{"formula": "HfO2", "case": "primary O recoil, monoclinic baddeleyite structure, axes a < b < c, β = 99°, bonded to 4 Hf, 192-atom cell at 0 K, kicked about 3° off the line of one of its bonds, away from that neighbour, 43° from pointing at a bonded neighbour, 129° from the c axis, on a line that passes 0.9 Å from the O atom 3.7 Å ahead", "xc": "r²SCAN molecular dynamics", "remark": "this method missed its lab check in oxides; from the kinematics of one head-on collision with a free atom", "minimum H ion energy to give the threshold recoil (for any lasting damage) [eV]": 153, "minimum He ion energy to give the threshold recoil (for any lasting damage) [eV]": 53.4, "minimum B ion energy to give the threshold recoil (for any lasting damage) [eV]": 35.5, "minimum F ion energy to give the threshold recoil (for any lasting damage) [eV]": 34.5, "minimum Ar ion energy to give the threshold recoil (for any lasting damage) [eV]": 41.9, "minimum As ion energy to give the threshold recoil (for any lasting damage) [eV]": 59.0}
{"formula": "α-cristobalite SiO2(101) with 4.9 single silanols per nm²", "case": "band of the C-H stretch of CH bonded to two C and O (one mode per cell) at the reacting site after the step O-SiMe3* + AlMe2(OiPr) → O-AlMe(OiPr)* + SiMe4 (earlier: SiMe3(NMe2) binds at O-H and loses NMe2 as HNMe2), 1.6 nm² cell", "xc": "PBEsol", "remark": "not checked against measurements; the product may have lower forms", "infrared intensity (per cell, field normal to the surface) [km/mol]": 4.2}